First-principles data

KHgMn2Cl8 in P-1, No. 2 by r²SCAN+U+rVV10 → site-resolved magnetic moment (Mn) 4.15 Bohr magnetons
Rb3LaCe2S6 in C2/m, No. 12 by r²SCAN+rVV10 → site-resolved magnetic moment (Ce) 0.99 Bohr magnetons